Simulation summary

Mg2Cu2In (space group C2/m, #12) | r2SCAN | absorption of a small sphere in water (400 to 700 nm): 13 μm²/μm³ | absorption of a small sphere in water (700 to 1350 nm): 3.7 μm²/μm³
Sr16V12O39 (space group P1, #1) | r2SCAN+U | mean Bader charge (Sr): 1.61 e | mean Bader charge (V): 2.14 e | mean Bader charge (O): -1.32 e
LaCr4N4 (space group I4/m, #87) | r2SCAN | net moment: 0.00 μB/atom
Sr2Pd3AgGa4 (space group P-4m2, #115) | r2SCAN | permittivity at 633 nm (ε1): -14 | permittivity at 633 nm (ε2): 11
MgRuGa2 (space group P2_1/c, #14) | r2SCAN | reflectance (450 nm): 42 % | reflectance (550 nm): 45 % | reflectance (633 nm): 49 % | reflectance (650 nm): 49 %
SrCu2Si2 (space group I4/mmm, #139) | r2SCAN | shear modulus: 61.9 GPa | Young's modulus: 152 GPa | Poisson ratio: 0.23 | density: 5.21 g/cm³ | hydrostatic bulk modulus: 92.0 GPa | universal anisotropy index: 0.14
Rb2Li2CoO4 (space group P-1, #2) | HSE06 | calculated band gap: 3.25 eV
GaAl2Te3 (space group C2/m, #12) | r2SCAN+rVV10 | hole mass (along a): 0.44 m_e | hole mass (along b): 1.2 m_e | hole mass (normal to the ab plane): 2.6 m_e